Calculations on a Ga atom (bonded to 5 O; to 4 O without the defect; 3.85 Å from the defect) at an O vacancy holding two H (charge 0; as two H on metals; the missing O was bonded to 2 Ga; nearest metals Ga at 1.7 Å, Ga at 1.9 Å, Ga at 2.6 Å, In at 3.4 Å and In at 3.5 Å) in amorphous In-Ga oxide (In:Ga = 1:2) with r²SCAN (remark: such values missed their lab check; a learned potential made the glass; includes a lasting rearrangement of the glass) yield a quadrupole coupling C_Q of ⁷¹Ga of 16.3 MHz and a field-gradient asymmetry η of 0.86.

Calculations on a silicon substitutional on zirconium neighboring a tantalum substitutional on zirconium in monoclinic ZrO2 (charge 0, spin 1/2, about C1 symmetry, nucleus: Zr with 7 O at 2.04 to 2.28 Å, 3.47 Å from the atom with the most spin) with HSE (remark: not checked against measurements; this charge is never the stable one) yield a quadrupole coupling eQVzz/h of ⁹¹Zr of -18.4 MHz and a field-gradient asymmetry η of 0.75.

With r2SCAN ΔSCF on HSE06 geometries, we obtain for an N atom (bonded to 1 B at 1.51 Å and 2 Si at 1.74 to 1.77 Å; bonded to the added B; 2.8 Å into the amorphous Si4O5N2 from the interface) at a Si dangling bond (backed by two N and one O) with B in place of the Si (charge 0; 4.0 Å into the amorphous Si4O5N2 from the interface) in a stack of Si(001)–Si4O5N2 interface (remark: atoms' shifts narrowly missed their lab check; one small model of the interface) a core-level N 1s binding-energy shift (relative to the same atom without the defect) of 0.22 eV.

With G0W0@ωB97X-D3(BJ)//ωB97X-D3(BJ), we obtain for gaseous SiCpH (name: (cyclopentadienyl)hydridosilicon) (remark: not checked against measurements) a binding energy of occupied level 11 (counted from the highest, with levels of like energy grouped) of 22.9 eV and a binding energy of occupied level 12 (counted from the highest, with levels of like energy grouped) of 27.3 eV.

Calculations on zinc-blende-type ZnS alloyed with Cd at a cation fraction of 4.17% (stress-free, Zn46Cd2S48 SQS supercell, one configuration) with r2SCAN+rVV10 yield an effective coordination number of Zn of 4.0, a mean bond length of Zn of 2.327 Å, an effective coordination number of Cd of 4.0, a mean bond length of Cd of 2.495 Å, an effective coordination number of S of 4.0 and a mean bond length of S of 2.331 Å.

Calculations on Bi on Mg's site in MgO [Fm-3m] (charge +3, no free-carrier scattering) with HSE06 (partly with r2SCAN force constants) + T-matrix and Boltzmann transport (remark: the same calculation in r2SCAN missed its lab check on dopants that give free carriers; the defect's scattering is probably a little low) yield a lattice thermal conductivity at 300 K (1e17 defects/cm³) of 54.8 W/(m K), a lattice thermal conductivity at 300 K (1e18 defects/cm³) of 54.3 W/(m K), a lattice thermal conductivity at 300 K (1e19 defects/cm³) of 50.1 W/(m K), a lattice thermal conductivity at 300 K (1e20 defects/cm³) of 32.6 W/(m K) and a lattice thermal conductivity at 300 K (1e21 defects/cm³) of 10.9 W/(m K).

Calculations on the etch step (*O)3Si(OSi(CH3)3) + HF(g) + HF(g) → (*O)3SiF + HF(g) + Si(CH3)3(OH)(g) (HF replacing OSi(CH3)3, with a second HF as the proton's relay) on noncrystalline SiO2 with a mixed termination of Me3SiO (2.1 per nm²) and OH (2.1 per nm²) (initial d(Si-O) = 1.59, 1.61, 1.65, 1.65 Å at the reacting Si, 1.59 Å bond broken, cell area 1.45 nm²) with HSE06-D3(BJ)//r2SCAN+rVV10 (remark: one patch of a glass that a learned potential made; one site of one small amorphous model) yield a computed gap of the thin slab with its surface states (before the step) of 6.50 eV, a highest occupied level of the slab (before the step, relative to vacuum) of -7.68 eV, a lowest unoccupied level of the slab (before the step, relative to vacuum) of -1.18 eV and a computed gap of the thin slab with its surface states (at the transition state) of 6.65 eV.

Calculations on Be on Al's site next to Be on Al's site in wurtzite AlN [P63mc] (charge -1, spin 1/2, about Cs symmetry, nucleus: Al with 4 N at 1.87 to 1.91 Å, 1.88 Å from the atom with the most spin, mean of 2 alike) with PBEsol on HSE06 geometries (remark: the isotropic part lacks core polarization) yield an isotropic ²⁷Al hyperfine coupling a of -24.6 MHz and an axial ²⁷Al hyperfine coupling b (A∥ = a + 2b) of 0.87 MHz.

Calculations on the reaction AlH(hfac)* → Al(hfac)* + H* on Cu(111) (hfac: hexafluoroacetylacetonate) with r2SCAN+rVV10//rev-vdW-DF2 (remark: this method puts whole depositions too far uphill) yield a reaction energy (each species adsorbed separately) of -0.07 eV.

With GGA-PBEsol, we obtain for monoclinic (P21/c) ZrO2 with Sc on 6.25% of the cation sites and Cl on 3.12% of the anion sites (stress-free, one quasi-random Zr30Sc2O62Cl2 cell) (remark: not checked against measurements) a shortest edge of the pseudocubic cell of 5.138 Å, a middle edge of the pseudocubic cell of 5.255 Å and a longest edge of the pseudocubic cell of 5.260 Å.

With r2SCAN on r2SCAN+rVV10 geometries, we obtain for a Cl atom (bonded to Ge, and to Ti of the surface; one of 4 alike) of intact adsorbed GeCl4 on bare TiN(100) (coverage 0.86 per nm²) (remark: partly dissociated, with a bond stretched by over 18%) a Bader charge of Cl (ground state) of -0.65 e, a Bader charge of Cl (with the core hole, counting its charge) of -0.03 e and an adsorbate's gain of Bader electrons with the core hole (which overstates the charge transfer) of 0.51.

With r²SCAN, we obtain for tetragonal SnO2 [P4_2/mnm, no. 136] (rutile-type, (010)[001] shear, all other stress components relaxed) a shortest Sn-O distance (among the unstrained crystal's neighbours, at the highest stress) of 1.93 Å and a longest Sn-O distance (among the unstrained crystal's neighbours, at the highest stress) of 2.27 Å.